DFT results

| crystal | space group | case | method | result |
|---|---|---|---|---|
| AuCd-type MoIr | - | -3% uniaxial strain along [001], other dimensions held | r2SCAN meta-GGA | average nearest-neighbour interatomic distance 2.703 Å; minimum first-shell distance around Ir 2.703 Å; longest Ir bond length in the first coordination shell 2.758 Å |
| calcium oxide | P6_3/mmc, #194 | +1.5% biaxial strain in the (0001) plane, other dimensions held | r2SCAN meta-GGA | average nearest-neighbour interatomic distance 2.421 Å; minimum first-shell distance around Ca 2.421 Å; longest Ca bond length in the first coordination shell 2.421 Å |
| Ca2WO5 | C2/m, #12 | on the lattice of Sr2WO5 | DFT (PBEsol) | average nearest-neighbour interatomic distance 2.035 Å; ⟨d⟩ from the Ca site to its 6 NNs 2.450 Å |
| ordered Ge0.5Si0.5O2 | I-4, #82 | on the lattice of SnSiO4 | HSE06 hybrid DFT | average nearest-neighbour interatomic distance 1.640 Å; ⟨d⟩ from the Ge site to its 4 NNs 1.732 Å |
| SnPb2CGe2 | I-4m2, #119 | +5.4% shear strain between [001] and [110] | r2SCAN meta-GGA | average nearest-neighbour interatomic distance 2.508 Å; minimum first-shell distance around C 2.408 Å; longest C bond length in the first coordination shell 2.436 Å |
| CaAgSeBr | R-3m, #166 | on the lattice of CaAgSeI | HSE06+D3 | average nearest-neighbour interatomic distance 2.839 Å; ⟨d⟩ from the Br site to its 3 NNs 2.938 Å |
| YZrTe | P4/nmm, #129 | on the lattice of ScZrTe | r2SCAN meta-GGA | average nearest-neighbour interatomic distance 2.961 Å; ⟨d⟩ from the Y site to its 5 NNs 3.023 Å |
| ordered Rb0.5K0.5Se0.5S0.5 | P3m1, #156 | on the lattice of CsKSeS | r2SCAN meta-GGA | average nearest-neighbour interatomic distance 2.859 Å; ⟨d⟩ from the Rb site to its 6 NNs 3.656 Å |